K₂SbClF₆ [No. 1]; r2SCAN shifted to the HSE06 gap; refractive index at long wavelengths 1.43; electronic permittivity 2.06; refractive index at 589 nm 1.45; birefringence at long wavelengths 0.006; birefringence at 589 nm 0.004; Abbe number 46
CsRbTcO₄ [No. 11]; r2SCAN shifted to the HSE06 gap; refractive index at long wavelengths 1.81; electronic permittivity 3.28; refractive index at 589 nm 1.80; birefringence at long wavelengths 0.049; birefringence at 589 nm 0.142; onset of direct absorption at 1 per μm 1.85 eV
Ca₆Bi₃As [No. 14]; r2SCAN+rVV10 shifted to the HSE06 gap; refractive index at long wavelengths 3.10; electronic permittivity 9.62; refractive index at 589 nm 3.98; birefringence at long wavelengths 0.082; birefringence at 589 nm 0.291; onset of direct absorption at 1 per μm 1.25 eV
EuCO₃ [No. 62]; r2SCAN shifted to the HSE06 gap; refractive index at long wavelengths 1.80; electronic permittivity 3.23; refractive index at 589 nm 1.87; birefringence at long wavelengths 0.133; birefringence at 589 nm 0.122; onset of direct absorption at 1 per μm 2.68 eV
KNaMgCl₄ [No. 11]; r2SCAN+rVV10 shifted to the HSE06 gap; refractive index at long wavelengths 1.58; electronic permittivity 2.49; refractive index at 589 nm 1.60; birefringence at long wavelengths 0.008; birefringence at 589 nm 0.008; Abbe number 50
MgGeF6·6H2O [P21/c]; r2SCAN+rVV10 shifted to the HSE06 gap; refractive index at long wavelengths 1.38; electronic permittivity 1.89; refractive index at 589 nm 1.38; birefringence at long wavelengths 0.022; birefringence at 589 nm 0.022; Abbe number 100
TlCuPu₂S₄ [No. 63]; r2SCAN shifted to the HSE06 gap; refractive index at long wavelengths 2.76; electronic permittivity 7.60; refractive index at 589 nm 2.92; birefringence at long wavelengths 0.159; birefringence at 589 nm 0.435; onset of direct absorption at 1 per μm 1.56 eV
KBaTiF₆ [No. 15]; r2SCAN+U shifted to the HSE06 gap; refractive index at long wavelengths 1.44; electronic permittivity 2.09; refractive index at 589 nm 1.45; birefringence at long wavelengths 0.015; birefringence at 589 nm 0.015; Abbe number 75